Simulation summary

V_N near the SiO2/Si3N4 interface, 3-coordinated site (all Si) in amorphous Si3N4, 0.3 Å away from interface 2; HSE06 (remark: one site in one model); net spin magnetic moment in charge state 0 1 Bohr magnetons; smallest Si-Si interatomic distance across the vacant site (charge state 0) 2.30 Å; maximum on-site spin moment from Hirshfeld partitioning, on Si, charge state 0 0.45 Bohr magnetons
near-interfacial oxygen vacancy in the Al2O3/GaN(0001) system, GaN(000-1)/a-Al2O3, N face, interface 2, 3.8 Å into a-Al2O3, site coordinated by 4 Al; HSE06 (remark: one site in one model); net spin magnetic moment in charge state +2 0.00 Bohr magnetons; smallest Al-Al interatomic distance across the vacant site (charge state +2) 3.02 Å
(Ge)(O)(Si)Si• center plus F near the interface between HfO2/SiO2 and Si0.5Ge0.5(001) epitaxially strained to Si, interface 1 (upper (001) face of Si0.5Ge0.5 under SiO2), 0.6 Å into Si0.5Ge0.5; HSE06 (remark: one site in one model); net spin magnetic moment in charge state 0 0.00 Bohr magnetons; minimum bond length at the F atom (F–Si bond), charge state 0 1.601 Å; IAO partial charge on F (charge state 0) -0.54 e
single N atom on a pristine freestanding hexagonal SiO2 bilayer, at the point of landing; HSE06-D3(BJ) on r2SCAN+rVV10 geometries; total m_spin 3 Bohr magnetons; calculated band gap at Γ for a periodic sheet of 84 atoms 6.58 eV